DFT results

- Cd₃Zn₅S₆Te₂ [P3m1, no. 156], P_S center (site 2 of 6), 1 out of 18: LDA calculated largest gap near EF 0.260 eV, calculated highest occupied to lowest unoccupied eigenvalue gap 0.000 eV
- rock-salt zinc oxide, Zr_Zn center, 1 out of 27: HSE06 (remark: doubtful: it includes the strain energy of another functional's geometry) substitutional energy -1.62 eV
- Mg₂RhAl₃ [P6₃/mmc, no. 194], Va_Mg× center, 36 atoms per supercell: MVS density of electronic states g(E) within roughly 0.4 eV on either side of the Fermi level 0.390 states/eV per atom
- Sb2Te3 [P-3m1], sheet, 2 layers: HSE06+D3 E_vac − E_CBM 4.16 eV
- ScTiSi [P4/nmm], (001) surface, 7.2 Å film: optPBE-vdW calculated bandgap 0.00 eV
- Ti2Au3 [P4/nmm], (100) surface, 10.1 Å film: r2SCAN density of electronic states g(E) within roughly 0.2 eV on either side of the Fermi level 0.633 states/eV per atom, near-EF spin polarization 13.13 %, largest local spin magnetic moment μ_spin 1.082 μ_B
- Ti3SnO8 [Immm]: PET-MAD-S 1.6+D3(BJ) (machine-learned potential) energy relative to the composition-weighted average of SnO₂ and TiO₂ in their P42/mnm forms 25.70 meV/atom
- Ag₃AsSe₄ [Pmn2₁, no. 31]: r2SCAN atomic volume 25.3 Å³ per atom
- Hf₂ZrS₅Te [P1, no. 1]: r2SCAN+D3(BJ) atomic volume 24.3 Å³ per atom
- Cu7Zn2, (10-10) film, about 12 Å thick, with Au for the outermost Cu: HISS (remark: doubtful) electron work function 4.80 eV
- Sr₂Pd₄P₃ [I4̄m2, no. 119], (1 0 0) facet, t_film = 4.2 Å: HISS (remark: doubtful: it includes the strain energy of another functional's geometry) E_surf 1.15 J/m2
- Cd₂Hg₅Te₇ [I4̄m2, no. 119], In_Hg center (site 1 of 3), 1 out of 10: GAM (remark: doubtful: it includes the strain energy of another functional's geometry) substitutional energy -0.26 eV